DFT results

* Li2TaPO6 (P4/m): PET-OMAD-S (machine-learned potential) elastic constant C44 102.5 GPa
* antimony(III) sulfide (R-3m), (0001)-plane biaxial strain: -0.5%: PBE+D3 (remark: doubtful: it includes the strain energy of another functional's geometry) energy relative to the unstrained cell 2.184 meV/atom
* ordered Ge2.5Si0.5N4 (F-43m): GLLB-SC mean electron effective mass 0.42 m_e
* ordered NiSi0.75Ge0.25 (Pm), uniaxial [100] strain of +1%: PET-MAD-S 1.6 (machine-learned potential) volume 12 Å³/atom
* InGaAl2O6 (Cm): GGA-PBE volume 12 Å³/atom
* PdNiSi2 (Pmn2_1), (100)-plane biaxial strain: -2%: GGA-PBE density of states within about 0.2 eV of the Fermi level 0.245 states/eV per atom, energy relative to the unstrained cell 6.016 meV/atom, mean in-plane stress, positive in tension -3.357 GPa
* ordered Hf0.25Zr0.75O2 (C222), (100)-plane biaxial strain: -1.5%: GGA-PBE mean electron effective mass 0.62 m_e
* Hf2Sn2PtS10 (P3m1): SCAN (remark: doubtful: it includes the strain energy of another functional's geometry) formation energy -1.0 eV/atom